Simulation summary

According to r2SCAN meta-GGA, PtO<sub>2</sub>F [C222<sub>1</sub>, orthorhombic] has a density of states within about 0.2 eV of the Fermi level of 0.723 states/eV per atom.
According to vdW-DF-cx, SrAuSn2 [Cmcm] (+1% uniaxial strain along [100]) has a density of states within about 0.2 eV of the Fermi level of 0.350 states/eV per atom.
At the DFT-LDA level, Ru<sub>2</sub>MoTi [P4/mmm, tetragonal] (+0.8% (100) biaxial strain) (remark: doubtful: the average over energy may be far from the value at the Fermi level itself, and can even change the other way) shows a density of states within about 0.2 eV of the Fermi level of 0.785 states/eV per atom.
According to HSE06 hybrid DFT, AlCo<sub>6</sub>Rh [P-6m2, hexagonal] has a density of states within about 0.2 eV of the Fermi level of 0.366 states/eV per atom, a spin polarisation near the Fermi level of -39.58 % and a largest spin moment on one atom of 1.995 μB.
At the SCAN+rVV10 level, SnTe<sub>3</sub> [P4/mmm, tetragonal] (remark: doubtful) shows a density of states within about 0.2 eV of the Fermi level of 0.496 states/eV per atom and a mean Fermi velocity of 9.747 10⁵ m/s.
At the HISS level, SnNbTiHf [P4mm, tetragonal] (+0.8% (001) biaxial strain) shows a density of states within about 0.2 eV of the Fermi level of 0.425 states/eV per atom, a mean Fermi velocity of 5.355 10⁵ m/s, an energy relative to the unstrained cell of 1.842 meV/atom and a mean in-plane stress, positive in tension of 1.824 GPa.
At the r2SCAN meta-GGA level, Ga<sub>2</sub>La [Fd-3m, cubic] shows a density of states within about 0.2 eV of the Fermi level of 0.516 states/eV per atom, a shear modulus (Hill average) of 42.32 GPa, a Young's modulus (Hill average) of 105.9 GPa, an elastic constant C11 of 142.1 GPa, an elastic constant C12 of 35.28 GPa and an elastic constant C44 of 36.20 GPa.
According to DFT (PBEsol), NiReBa<sub>2</sub>O<sub>6</sub> [Fm-3m, cubic] has a density of states within about 0.2 eV of the Fermi level of 0.679 states/eV per atom, a spin polarisation near the Fermi level of 15.19 % and a largest spin moment on one atom of 1.370 μB. Experiment gives NiReBa2O6 (six-layer hexagonal, P3m1) an ordered moment of 1.6 μB (for Ni, along c, neutron powder diffraction).
According to HSEsol+SOC, Au<sub>4</sub>Zr [I4/m, tetragonal] (+2% (001) biaxial strain, out-of-plane dimension fixed) has a density of states within about 0.2 eV of the Fermi level of 0.233 states/eV per atom, an energy relative to the unstrained cell of 14.90 meV/atom and a mean in-plane stress, positive in tension of 6.428 GPa.
According to BLYP, Ir<sub>2</sub>TiB<sub>4</sub> [Immm, orthorhombic] has a density of states within about 0.2 eV of the Fermi level of 0.313 states/eV per atom.
According to r2SCAN meta-GGA, SnPd<sub>2</sub>SrP [I4mm, tetragonal] (-1.2% (001) biaxial strain) has a density of states within about 0.2 eV of the Fermi level of 0.444 states/eV per atom, an energy relative to the unstrained cell of 2.297 meV/atom and a mean in-plane stress, positive in tension of -1.347 GPa.
According to DFT (PBEsol), ReSTe [P63mc] has a density of states within about 0.2 eV of the Fermi level of 0.783 states/eV per atom.